Computed values

In experiments on unstrained InS (orthorhombic, Pnnm), the band gap is 2.07 eV (4.2 K). HSE predicts that indium(II) sulfide (Pnnm) (+1.5% shear strain between [010] and [001]) has a calculated VBM–CBM gap of 2.22 eV.
GGA-PBEsol gives AgAu3Ge (C2/c) a calculated VBM–CBM gap of 0.00 eV.
HSE predicts that Al4Fe2Mn (R-3m) has a calculated VBM–CBM gap of 0.00 eV.
r²SCAN predicts that Al2As7Ga5InSb (Pm) (-1% uniaxial strain along [001]) (remark: doubtful: the gap is so narrow that the bands may be crossed or inverted) has a calculated VBM–CBM gap of 0.09 eV.
HSE predicts that yttrium hexaboride (Pm-3m) (+3% uniaxial strain along [111], other dimensions held) has a calculated VBM–CBM gap of 0.00 eV.
r²SCAN predicts that In2NiPd (Pmm2) (+1% biaxial strain in the (001) plane) has a calculated VBM–CBM gap of 0.00 eV.
HSE gives CoPd2Sn (F-43m) a calculated VBM–CBM gap of 0.00 eV.
PBE0-1/3 gives Ga3Se2S (P3m1) (at 4 GPa) a calculated VBM–CBM gap of 2.71 eV.